According to PBEsol, the band of the O-H stretch of OH bonded to Ga and Hf (one mode per cell) at the reacting site after the step Hf-O-H* + GaMe3 → Hf-O-GaMe2* + CH4 (earlier: HfCl4 binds at O-H and loses Cl as HCl, then H2O replaces the grafted group's Cl with OH, releasing HCl (three times)) on α-cristobalite SiO2(101) surface with 4.9 single silanol groups per nm² (slab model with a cell area of 1.6 nm²) (remark: the product may have lower forms) has a mean length of the stretching bonds of 0.968 Å.